According to rev-vdW-DF2, the reaction Ir(EtCp)(CO)2* → Ir(CO)2* + (EtCp)* on Ir(111) (remark: this method missed its lab check) has an activation barrier relative to the adsorbed reactant of 0.39 eV and an energy of the activated complex relative to the reactant in the gas phase of -3.24 eV.

According to r²SCAN+rVV10//rev-vdW-DF2, the reaction SiCl3CH3* → CH3* + SiCl3* on Mo(110) (remark: the same calculation in rev-vdW-DF2 missed its lab check; the path may rise further; only an estimate, as no saddle converged; further bonds break past the saddle) has an activation barrier relative to the adsorbed reactant of 0.12 eV and an energy of the activated complex relative to the reactant in the gas phase of -0.68 eV.